Calculated properties

formula & system & theory & Hirshfeld charge on the reacting O atom in the transition state [e] & Hirshfeld charge on the reacting H atom in the transition state [e] & E$_{HOMO}$ (slab, vs. vacuum, after reaction, any gas product removed) [eV] & lowest unoccupied energy level of the product slab with respect to vacuum, without any gaseous by-product [eV] & outward dipole of the supercell after the reaction and removal of any gaseous by-product, minus that of the pre-reaction surface [e Å] \\
\hline
α-cristobalite SiO2(101) with 4.9 single silanols per nm² & reaction O-Mg(C5H5)* + H2O2 → O-Mg(OOH)* + CpH (co-reactant's ligand exchange; following O-H* + MgCp2 → O-Mg(C5H5)* + CpH; the grafted Mg is bonded to one O and one OH of the surface), 1.63 nm² cell & r²SCAN+rVV10 & -0.13 & 0.07 & -6.65 & -1.88 & -0.16 \\